Calculated properties

When triclinic CaAg₁₁Zn intermetallic (P1̄, triclinic) is calculated with DFT-r2SCAN, the N(E) within ~0.4 eV of E_F is 0.297 states/eV per atom. When the (010) surface of Sc5Bi (Cmmm) (7.0 Å film) is calculated with HISS, the theoretical band gap E_g is 0.00 eV. We ran PBEsol+DMFT on Na_Cd (site 3 of 3) in tetragonal copper cadmium indium oxide CuCd₆InO₈ (P4̄2m, tetragonal) (site fraction 1/12) and found that its largest long-lived d-shell local moment in the paramagnetic state is 0.952 Bohr magnetons and its largest instantaneous d-shell magnetic moment is 0.984 Bohr magnetons. When AgFeRh4AlGa (I-4m2) is calculated with DFT-r2SCAN (remark: doubtful: it includes the strain energy of another functional's geometry), the formation energy from the elements is -0.47 eV atom⁻¹. When tetragonal Ag₄Zn₅ intermetallic (I4/mmm, tetragonal) is calculated with DFT-r2SCAN, the lattice parameter a is 8.260 Å, the c-axis lattice parameter is 4.074 Å, the ρ is 9.061 g/cm^3, the average nearest-neighbor distance ⟨d_NN⟩ is 2.678 Å and the minimum atomic pair distance r_min is 2.660 Å. When a neutral As interstitial in Cs2Sr2AsBi (P4mm) (24-atom cell) is calculated with r2SCAN+D3(BJ), the theoretical HOMO-LUMO energy gap ΔE_HL is 0.224 eV. When a (100) slab of monoclinic Pt₂Pd₂Ni₅ intermetallic (C2/m, monoclinic) (15.6 Å thick) is calculated with DFT-PBEsol, the surface energy γ is 2.35 J/m2. We ran DFT-r2SCAN on W substituting for Mo in MoCuAl4 (P4/mmm) (1 in 4) and found that its substitution energy is 0.54 eV. We ran TM on orthorhombic Ir₂CoMoTi₂Si₃ (Amm2, orthorhombic) (remark: doubtful: it includes the strain energy of another functional's geometry) and found that its formation energy from the elements is -0.85 eV atom⁻¹. When neutral V_S (site 1 of 2) in monoclinic silver sulfide AgS₂ (P2/c, monoclinic) (24 atoms per supercell) is calculated with DFT-HSE06, the theoretical largest energy gap near the Fermi level is 1.301 eV and the theoretical HOMO-LUMO energy gap ΔE_HL is 0.347 eV. When a (100) slab of tetragonal ytterbium nickel silicide YbNi₂Si₂ (I4/mmm, tetragonal) (5.8 Å thick) is calculated with DFT-HSE06, the theoretical band gap E_g is 0.00 eV. We ran DFT-r2SCAN on neutral Hᵢ in rhombohedral rubidium scandium indium chloride Rb₂ScInCl₆ (R3̄, rhombohedral) (30 atoms per supercell) and found that its theoretical largest energy gap near the Fermi level is 1.328 eV and its theoretical HOMO-LUMO energy gap ΔE_HL is 1.328 eV.